DFT results

Ag2AsSe3(100) surface (Imm2), 9.1 Å thick film | DFT (r2SCAN) | γ_surf 0.2 J m⁻²
Fe2KRbSe4 (C2), Sb_{Se} (5-fold site), site fraction 1/16 | DFT (r2SCAN) | substitution energy 2.2 eV
B19 PtTi | MS2 | N(E) within ~0.4 eV of EF 0.925 states/eV per atom
Ga3In2P2Sb3 (Cm), Cd_{In} (next to 2 P and 2 Sb), site fraction 1/6 | DFT (r2SCAN) (remark: doubtful) | substitution energy 0.4 eV
gold, As_{Au}, site fraction 1/27 | MGGAC | N(E) within ~0.4 eV of EF 0.245 states/eV per atom
MgAu6Ge (P4/mmm), Sn substituting for Ge, 1 in 4 | DFT (PBEsol) | substitution energy -0.5 eV
PtSrBa3 (R-3m), Eu_{Sr}, site fraction 1/7 | DFT (PBEsol) | substitution energy 0.3 eV
YNiZn4 (P-6m2) | DFT (r2SCAN) | a-axis length 5.127 Å | unit cell dimension c 4.150 Å
Ni3Co3Fe2 (P-1) | PBEsol+DMFT | max. long-lived d moment (PM state) 1.555 μB | highest instantaneous on-site magnetic moment of the d electrons 2.273 μB | effective mass enhancement 2.516
Al16Rh7Ti6 (Fm-3m), Au_{Rh} (site 1 of 2), site fraction 1/7 | DFT (r2SCAN) | substitution energy 1.0 eV
GaCo3Hf3 (Cmcm), Sn_{Ga}, site fraction 1/6 | DFT (r2SCAN) | a-axis length 3.977 Å | cell parameter along the b axis 9.108 Å | unit cell dimension c 12.07 Å | average distance from the dopant site to its 4 nearest neighbors 2.515 Å | relative change in mean atomic volume 1.027 %
Mo4BiY3N12 (C2) | WC (remark: doubtful: it includes the strain energy of another functional's geometry) | formation energy -0.7 eV per atom
Al2ZnBa(11-20) surface (R-3m), 8.6 Å thick film | TM | N(E) within ~0.2 eV of EF 0.648 states/eV per atom
BeTe (F-43m), Fe substituting for Be, 1 in 16 | DFT (PBEsol) | substitution energy 1.9 eV
Al3Au2IrZrHf2 (Amm2) | r2SCAN+SOC | N(E) within ~0.4 eV of EF 0.475 states/eV per atom
Ti4MgCaO8 (Amm2) | GFN1-xTB (tight binding) | bulk elastic modulus 147 GPa